First-principles data

Crystal & Symmetry & Method & Remark & Result \\
\hline
YPt3O6 (yttrium platinum oxide) & No. 65 & r2SCAN & - & Pt–O nearest-neighbor distance 1.99 Å; Y–O nearest-neighbor distance 2.30 Å \\
Cs2RbEuCl6 (cesium rubidium europium chloride) & No. 166 & r2SCAN+rVV10 shifted to the HSE06 gap & - & calculated absorption onset energy minus bandgap 0.07 eV; threshold energy for direct absorption of 10 per micrometer 4.47 eV; absorption coefficient at 589 nm from direct transitions 0.00 per μm; ideal PCE at 0.5 μm absorber thickness (direct transitions only) 5.5 % \\
Cs3Br2F & Cmcm & r2SCAN+rVV10 & - & electron mass parallel to the c-axis 0.37 m_e; effective mass of electrons along the crystallographic a axis 0.52 m_e; electron effective mass m_e* along the b direction 0.56 m_e \\
K2Nb3Br9 (potassium niobium bromide) & No. 12 & r2SCAN+rVV10 & elastically unstable & stiffness matrix element C44 -0.5 GPa; stiffness matrix element C55 8.2 GPa; stiffness matrix element C66 7.5 GPa; stiffness matrix element C15 2.3 GPa; stiffness matrix element C25 -1.9 GPa; stiffness matrix element C35 1.3 GPa \\
intermetallic AgAu2 & No. 63 & r2SCAN & - & unscreened Drude plasma frequency ħω_p 8.26 eV; lowest unscreened intraband plasma energy over electric-field directions 7.91 eV; localised surface plasmon Q factor (−ε_1/ε_2) for 633 nm light 6.5; solar absorptance at zero transmittance 18 %; luminous transmittance of a 10 nm thick film 65 %; spectral width of the hyperbolic regime 0.00 eV \\
Ta4WIr5 & P4/mmm & r2SCAN & - & resistivity–mean free path product along the worst axis 10.9 ×10⁻¹⁶ Ω m² \\
C6H4Ag2N4 & P21/c & r2SCAN+rVV10 shifted to the HSE06 gap & - & static index of refraction (electronic only) 2.05; optical permittivity ε_opt 4.21; index of refraction at 589 nm 2.14; long-wavelength Δn 0.335; optical anisotropy Δn (589 nm) 0.373; V_d 15 \\
BaCu3As2 (barium copper arsenide) & No. 12 & r2SCAN & - & volume per atom 19.4 Å³/atom \\